DFT results

Calculations on C on Al's site next to C on O's site in α-Al2O3 (R-3c) (charge 0, spin 1/2, about C1 symmetry, nucleus: O with 1 C at 1.37 Å and 3 Al at 2.00 to 2.16 Å, 2.36 Å from the atom with the most spin) with hybrid DFT (HSE06) yield a ¹⁷O isotropic hyperfine coupling constant of -14.7 MHz, a ¹⁷O dipolar hyperfine coupling T (A∥ = a_iso + 2T) of -6.25 MHz, an e²qQ/h for ¹⁷O of -8.73 MHz, an EFG asymmetry parameter η of 0.27, a net unpaired spin inside the atomic Voronoi polyhedron of 0.029 electrons and a PAW-sphere s spin population of the atom of 0.002 electrons.